First-principles data

According to DFT-PBEsol, CoFe9Mn2 [#187] (under uniaxial strain of -3% in the [0001] direction) (remark: doubtful) has a maximum local spin moment of 0.000 μ_B, a strain-induced change in total energy of 17.46 meV atom⁻¹ and a σ (uniaxial, tension positive) of -18.91 GPa. At the DFT (r2SCAN) level, NiCo5 [#65] (under uniaxial strain of -0.8% in the [100] direction) shows a unit-cell parameter a of 3.483 Å, a cell parameter along the b axis of 10.52 Å, a c-axis lattice parameter of 3.523 Å, a ρ of 9.092 g/cm3, an average nearest-neighbor distance of 2.470 Å and a minimum first-shell coordination distance d_min of Co of 2.469 Å. At the TM level, IrFe3 [#123] shows a magnetic moment per atom of 2.25 μ_B/atom. At the vdW-DF2 level, HgCd2Mg3Te6 [#8] (under uniaxial strain of -3% in the [100] direction) shows a harmonic average of the effective mass of holes over crystal directions of 0.243 m_e. According to hybrid DFT (HSE06), In6TaVO8 [Pmm2] (-0.8% biaxial strain in the (001) plane) has a d_max from Ta to its first coordination shell of 1.866 Å and an εzz (z normal to the (001) plane) of 1.171 %. According to DFT-PBEsol, ZrSn2Ge3Se12 [#1] has a mean atomic volume of 28.1 Å3/atom. At the MACE-MPA-0 (machine-learned potential) level, BaHOBr [#186] shows a mean atomic volume of 24.6 Å3/atom. At the hybrid DFT (HSE06) level, ZnCaO2 [#59] shows a ρ of 4.850 g/cm3, an average nearest-neighbor distance of 2.178 Å, a unit-cell parameter a of 3.179 Å, a cell parameter along the b axis of 4.671 Å, a c-axis lattice parameter of 6.338 Å and an average Zn-site bond length (6 nearest neighbors) of 2.216 Å. According to r²SCAN+D3(BJ), C8H12S4 [P-1] (at 3 GPa) has a computed energy band gap of 1.48 eV. At the PBEsol+D3(BJ) level, Rb2CdPbTe4 [P42/mcm] (remark: doubtful: it includes the strain energy of another functional's geometry) shows an E_form of -0.53 eV/atom. At the HSE06+D3 level, bcc SF6 [Im-3m] (at 6 GPa) (remark: doubtful: two programs disagree under rev-vdW-DF2) shows a volume strain εV of -18.66 %. According to rVV10, Ge2Cu3ZnO6 [#99] has an E_form of -0.84 eV/atom. At the r²SCAN+D3(BJ) level, C12H32N2Se9 [#5] shows a computed minimum direct energy gap of 1.879 eV. At the BLYP level, GeBi2Se2Te2 [#166] shows a density of states N(E) averaged over approximately EF ± 0.2 eV of 0.418 states/eV per atom. According to r²SCAN+rVV10, ordered Mo0.75W0.25Te2 [#44] (under uniaxial strain of -2.4% in the [100] direction) (remark: doubtful) has a me* of 0.48 m_e. According to DFT-PBEsol, AlIrTiCa [#93] has a mean atomic volume of 16.8 Å3/atom. According to DD-r²SCANH, C16H12O2 [#14] has a computed minimum direct energy gap of 4.032 eV. According to PBEsol+SOC, GaCuY [#12] has a computed energy band gap of 0.00 eV. At the hybrid DFT (HSE06) level, PdRuHf2As2 [#122] shows a mean atomic volume of 18.4 Å3/atom. According to rev-vdW-DF2, orpiment (arsenic(III) sulfide) (under uniaxial strain of -2.4% in the [001] direction) has a me* of 0.95 m_e. At the DFT (r2SCAN) level, VKCs2Br6 [#225] (magnetic moments reversed on every other (001) plane) shows a maximum local spin moment of 1.961 μ_B. According to PET-OMat-S (machine-learned potential), TlCoRhTi [#119] has a G_Hill of 37.82 GPa, an E_Hill of 104.8 GPa, a maximum zone-centre vibrational frequency of the computational cell of 235.7 cm⁻¹, a Voigt-Reuss-Hill Poisson ratio ν_VRH of 0.385, a polycrystalline P-wave velocity of 4.285 km s⁻¹ and a polycrystalline transverse sound velocity of 1.852 km s⁻¹. At the PET-OMat-S (machine-learned potential) level, Cu4CdSnS6 [P2/m] shows an E_form of -0.19 eV/atom. According to DFT (r2SCAN), lanthanum tantalate [#88] (external pressure of 15 GPa) has a harmonic average of the effective mass of holes over crystal directions of 2.079 m_e. According to DFT (LDA), Au4PtSr [#187] has a density of states N(E) averaged over approximately EF ± 0.2 eV of 0.259 states/eV per atom. According to rSCAN, ferric vanadate [#65] (remark: doubtful: the run may have ended in a false, metastable or unconverged electronic or spin state) has a magnetic moment per atom of 0.35 μ_B/atom. At the EAM (force field) level, Al12NiCu [#148] (under uniaxial strain of -1.5% in the [11-20] direction) shows a strain-induced change in total energy of 1.195 meV atom⁻¹ and a σ (uniaxial, tension positive) of -1.622 GPa. At the DFT (r2SCAN) level, MoKRbCl4Br2 [#5] (under uniaxial strain of +2.4% in the [001] direction) shows a magnetic moment per atom of 0.22 μ_B/atom. At the MACE-MPA-0 (machine-learned potential) level, TiRuNiSi3 [Pm] shows an E_form of -0.50 eV/atom. According to optPBE-vdW, Zr3Pb2O8 [#12] (+1% (010) biaxial strain) has a computed minimum direct energy gap of 3.455 eV. According to r²SCAN+D4, PF3 [Ama2] (+0.75% biaxial strain in the (100) plane) has a computed energy band gap of 6.21 eV. According to DFT (LDA), InNi4 [#74] (remark: doubtful: it includes the strain energy of another functional's geometry) has an E_form of -0.03 eV/atom.